Computed values

crystal; space group; functional; geometric thickness of one layer (without vdW radii) [Å]; monolayer strain on release from the crystal [%]; interlayer d-spacing of the bulk [Å]; distance of closest approach between atoms of different layers [Å]
rhombohedral MgPTe₃; R3̄; r2SCAN+rVV10; 3.69; -0.2; 7.12; 4.11